Calculated properties

With r2SCAN, we obtain for Cr3Si-type OsMo3 a net magnetic moment of 0.00 μB/atom.